## Sn4Au3IrBa2 (space group P-4m2)
DFT-r2SCAN results
Fermi-level DOS projected onto Ba 5d orbitals (per eV per Ba atom): 0.55
Fermi-level DOS projected onto Ir 5d orbitals (per eV per Ir atom): 1.04
Fermi-level DOS projected onto Au 5d orbitals (per eV per Au atom): 0.12
Fermi-level DOS projected onto Sn 5s orbitals (per eV per Sn atom): 0.076
Fermi-level DOS projected onto Sn 5p orbitals (per eV per Sn atom): 0.52

## PaCoGeH (space group P-6m2)
DFT-r2SCAN results
Fermi-level DOS projected onto Pa 6d orbitals (per eV per Pa atom): 0.33
Fermi-level DOS projected onto Pa 5f orbitals (per eV per Pa atom): 0.51
Fermi-level DOS projected onto Co 3d orbitals (per eV per Co atom): 0.27
Fermi-level DOS projected onto Ge 4s orbitals (per eV per Ge atom): 0.006
Fermi-level DOS projected onto Ge 4p orbitals (per eV per Ge atom): 0.19
Fermi-level DOS projected onto H 1s orbitals (per eV per H atom): 0.007

## Al7Pd2La3 (space group R-3m)
DFT-r2SCAN results
Fermi-level DOS projected onto La 5d orbitals (per eV per La atom): 0.68
Fermi-level DOS projected onto La 4f orbitals (per eV per La atom): 0.073
Fermi-level DOS projected onto Pd 4d orbitals (per eV per Pd atom): 0.16
Fermi-level DOS projected onto Al 3p orbitals (per eV per Al atom): 0.30

## GaZn2NiSr (space group Imm2)
DFT-r2SCAN results
Fermi-level DOS projected onto Sr 4d orbitals (per eV per Sr atom): 0.42
Fermi-level DOS projected onto Ni 3d orbitals (per eV per Ni atom): 0.63
Fermi-level DOS projected onto Zn 3d orbitals (per eV per Zn atom): 0.010
Fermi-level DOS projected onto Ga 4s orbitals (per eV per Ga atom): 0.052
Fermi-level DOS projected onto Ga 4p orbitals (per eV per Ga atom): 0.55

## La2IrAuZn4 (space group Amm2)
DFT-r2SCAN results
Fermi-level DOS projected onto La 5d orbitals (per eV per La atom): 0.82
Fermi-level DOS projected onto La 4f orbitals (per eV per La atom): 0.12
Fermi-level DOS projected onto Ir 5d orbitals (per eV per Ir atom): 0.40
Fermi-level DOS projected onto Au 5d orbitals (per eV per Au atom): 0.055
Fermi-level DOS projected onto Zn 3d orbitals (per eV per Zn atom): 0.010

## ScRh6SiAs3 (space group P-6m2)
DFT-r2SCAN results
Fermi-level DOS projected onto Sc 3d orbitals (per eV per Sc atom): 0.49
Fermi-level DOS projected onto Rh 4d orbitals (per eV per Rh atom): 0.62
Fermi-level DOS projected onto Si 3p orbitals (per eV per Si atom): 0.18
Fermi-level DOS projected onto As 4s orbitals (per eV per As atom): 0.036
Fermi-level DOS projected onto As 4p orbitals (per eV per As atom): 0.26

## NbTa7 (space group I4/mmm)
DFT-r2SCAN results
Fermi-level DOS projected onto Ta 5d orbitals (per eV per Ta atom): 1.06
Fermi-level DOS projected onto Nb 4d orbitals (per eV per Nb atom): 1.07

## Ti5Se8 (space group C2/m)
DFT-r2SCAN results
Fermi-level DOS projected onto Ti 3d orbitals (per eV per Ti atom): 0.88
Fermi-level DOS projected onto Se 4p orbitals (per eV per Se atom): 0.071

## In5CoZr (space group P4/mmm)
DFT-r2SCAN results
Fermi-level DOS projected onto Zr 4d orbitals (per eV per Zr atom): 0.76
Fermi-level DOS projected onto Co 3d orbitals (per eV per Co atom): 0.77
Fermi-level DOS projected onto In 5s orbitals (per eV per In atom): 0.046
Fermi-level DOS projected onto In 5p orbitals (per eV per In atom): 0.18

## Sc7Zr3 (space group C2/m)
DFT-r2SCAN results
Fermi-level DOS projected onto Sc 3d orbitals (per eV per Sc atom): 0.84
Fermi-level DOS projected onto Zr 4d orbitals (per eV per Zr atom): 1.12

## Ga7Ag5Y (space group Imm2)
DFT-r2SCAN results
Fermi-level DOS projected onto Y 4d orbitals (per eV per Y atom): 0.59
Fermi-level DOS projected onto Ag 4d orbitals (per eV per Ag atom): 0.055
Fermi-level DOS projected onto Ga 4s orbitals (per eV per Ga atom): 0.082
Fermi-level DOS projected onto Ga 4p orbitals (per eV per Ga atom): 0.24

## In2Cu3PdZr2 (space group P-4m2)
DFT-r2SCAN results
Fermi-level DOS projected onto Zr 4d orbitals (per eV per Zr atom): 0.50
Fermi-level DOS projected onto Pd 4d orbitals (per eV per Pd atom): 0.12
Fermi-level DOS projected onto Cu 3d orbitals (per eV per Cu atom): 0.055
Fermi-level DOS projected onto In 5s orbitals (per eV per In atom): 0.013
Fermi-level DOS projected onto In 5p orbitals (per eV per In atom): 0.18